| compound | space group | system | theory | remark | result |
|---|---|---|---|---|---|
| amorphous indium gallium zinc oxide with an atomic ratio of In:Ga:Zn = 1:2:1 | - | O atom (bonded to 2 Ga and 1 Zn; 2.67 Å from the defect) at an O vacancy holding one H (charge +1; as H on metal; the missing O was bonded to 1 In, 2 Ga and 1 Zn; nearest metals Ga at 1.8 Å, In at 2.0 Å, Ga at 2.5 Å, Zn at 2.6 Å and Ga at 3.7 Å) | r²SCAN | such values missed their lab check; a learned potential made the glass | nuclear quadrupole coupling constant C_Q of ¹⁷O 4.95 MHz; EFG asymmetry parameter η 0.40 |
| rhombohedral ZnInGaO₄ | R3m | Ga-site Cr (CrGa), best-case growth conditions for incorporation, μ_Cr = -1.77 eV and μ_Ga = -0.8 eV with the elemental standard states as zero | r2SCAN with HSE06 band edges | an unsure finite-size correction; not checked against measurements | defect formation energy at the valence band maximum (q = +3) -1.84 eV |
| reaction Al(hfac)(CH3)2* → Al(hfac)(CH3)* + CH3* on Cu(111) | - | hfac: hexafluoroacetylacetonate | harmonic transition-state theory on rev-vdW-DF2 | this method missed its lab check on barriers | log10 of the forward rate coefficient in s⁻¹ at 200 °C 5.0; log10 of the forward rate coefficient in s⁻¹ at 300 °C 6.0; log10 of the forward rate coefficient in s⁻¹ at 400 °C 6.6; log10 of the reverse reaction rate per site in s⁻¹ at unit coverages and 300 °C 5.3; log₁₀ of the surface reaction probability per collision from the gas phase at 300 °C -6.8 |
| wurtzite GaN with Mg on 25% of the cation sites and Ta on 12.5% of the cation sites | - | stress-free, one quasi-random Ga30Mg12Ta6N48 cell | HSE | not checked against measurements | ε_11^S (static, ⊥ c) 10.06; static dielectric constant along c at fixed strain 11.79 |
| α-cristobalite SiO2(101) with 4.9 single silanols per nm² | - | reaction O-SiH(NMe2)2* + O3 → O-Si(NMe2)2(OOOH)* (oxidant's insertion; following O-H* + SiH(NMe2)3 → O-SiH(NMe2)2* + HNMe2; the grafted Si is bonded to one O of the surface), 1.63 nm² cell | transition-state theory on rev-vdW-DF2//r2SCAN+rVV10 | not checked against measurements; one determinant describes ozone poorly | log10(k/s⁻¹) from the adsorbed state at 300 °C 10.4; log10(k/s⁻¹) from the adsorbed state at 400 °C 11.0 |
| Ge–O bond cleavage in Ge(OH)₃-OGeH₃ (a cluster model of GeO₂) by HF in aqueous solution | - | microsolvated by 3 extra waters, 1 mol/L etchant, associative route | PBE0-D3(BJ)/SMD//B3LYP-D4 | this method missed its lab check; the change with temperature is unreliable | log₁₀(k_TST/s⁻¹) per bond (80 °C, [etchant] = 1 M) 4.5 |
| clean Ru(0001) | - | surface Ru atom (bonded to 9 Ru, and to 2 C of the adsorbate; 0.1 Å above the adsorbate-free surface's top heavy atom) beside intact adsorbed acetylacetone (enol), adsorption density 0.99 nm⁻² | r2SCAN ΔSCF on r2SCAN+rVV10 geometries | its lab check passed, but had no case like this | Ru 3d5/2 core-level binding energy (CLBE, Fermi-level reference, aligned to one measured peak) 279.70 eV; Ru 3d5/2 core-level shift with respect to the substrate line -0.29 eV; Ru 3d5/2 initial-state shift vs. the substrate line -0.33 eV; Ru 3d5/2 final-state shift vs. the substrate line 0.04 eV |
| amorphous In-Ga-Zn oxide (In:Ga:Zn = 2:1:2) | - | In atom (neighbours O at 2.05, 2.07, 2.16 and 2.23 Å; nearest metal Zn at 2.98 Å; 2.13 Å from the defect) with the most spin in its sphere at an O vacancy (charge +1; the missing O was bonded to 1 In, 1 Ga and 1 Zn; nearest metals In at 2.1 Å, Zn at 2.2 Å, Ga at 2.5 Å, Zn at 3.4 Å and Zn at 3.5 Å) | LAK on r2SCAN geometries | not checked against measurements; a learned potential made the glass; it may ionize in a larger cell; the isotropic part lacks core polarization; this form is never the stable one in HSE06 | a_iso(¹¹⁵In) 2941 MHz; smallest-magnitude eigenvalue of the In-115 hyperfine matrix 2855 MHz; principal ¹¹⁵In hyperfine coupling constant of intermediate magnitude 2859 MHz; principal ¹¹⁵In hyperfine coupling constant of greatest magnitude 3109 MHz |
| monoclinic HfO₂ | - | complex formed by O-site F and O-site C (FO–CO), charge 0, spin 1/2, on the O site with 4 Hf at a mean 2.20 Å and the O site with 3 Hf at a mean 2.08 Å, about C1 symmetry, nucleus: O with 4 Hf at 2.13 to 2.27 Å, 2.75 Å from the atom with the most spin | PBEsol on HSE06 geometries | this charge is never the stable one; the sign means little, as η is near 1 | ¹⁷O NQCC -0.60 MHz |
| homogeneous gas reaction AlH(CH₃)₂ + SiCl₂ → AlH(SiCl₂CH₃)(CH₃) (bond insertion) | - | - | collision theory for hard spheres 5 Å across | not checked against measurements; no saddle was found, and the real rate may be far lower; may be far slower at low pressure | upper bound on log10(k_∞/cm³ molecule⁻¹ s⁻¹) at 100 °C -9.4; upper bound on log10(k_∞/cm³ molecule⁻¹ s⁻¹) at 200 °C -9.4; upper bound on log10(k_∞/cm³ molecule⁻¹ s⁻¹) at 300 °C -9.3; upper bound on log10(k_∞/cm³ molecule⁻¹ s⁻¹) at 400 °C -9.3 |
| one Rh atom adsorbed on the bare (0001) surface of α-Al₂O₃ | - | - | GGA-PBEsol | the same calculation in r2SCAN+rVV10 missed its lab check on metal adatoms | adsorption energy referenced to the isolated gas-phase atom (negative if bound) -2.472 eV |
| fluorinated (110) face of rutile-phase SnO₂ carrying 9.3 fluorine atoms per square nanometer | - | ligand transfer F* + SiCl4 → Cl* + SiFCl3, which hands Cl to a top Sn atom (originally bonded to 5 O and 1 F), in-plane supercell area: 1.29 nm2 | transition-state theory on r2SCAN+rVV10 | this method missed its lab check on barriers; sensitive to the slab's thickness | log10 of the pseudo-first-order rate constant in s⁻¹ per free site, from the gas at 1 Torr and 150 °C -8.3; log10 of the pseudo-first-order rate constant in s⁻¹ per free site, from the gas at 1 Torr and 250 °C -6.5; log10 of the pseudo-first-order rate constant in s⁻¹ per free site, from the gas at 1 Torr and 350 °C -5.3; log10(k/s⁻¹) from the adsorbed state at 150 °C -2.0; log10(k/s⁻¹) from the adsorbed state at 250 °C 0.6; log10(k/s⁻¹) from the adsorbed state at 350 °C 2.4 |